Computed values

Calculations on the hydrogen interstitial ($\mathrm{H_{i}}$) in orthorhombic perovskite SrZrO$_{3}$ (Pnma) with r2SCAN meta-GGA yield a volume that one added H atom takes up of 5.5 Å³.
Calculations on the (10$\bar{1}$) facet of Nd$_{7}$ThRu$_{8}$O$_{24}$ (Pm) with r2SCAN meta-GGA yield a surface energy of 1.44 J/m2.